Computed values

Q: What does HISS give for vanadium on the silicon site in β-Si3N4 (net spin 1 μB at charge 0 and 2 μB at charge -1) (remark: such values missed their lab check)?
A: The vertical emission energy if radiative (electron capture at charge 0) is 2.93 eV, the vertical photoionization energy (electron release from charge -1) is 4.69 eV, the vertical emission energy if radiative (hole capture at charge -1) is 1.93 eV and the vertical photoionization energy (hole release from charge 0) is 3.69 eV.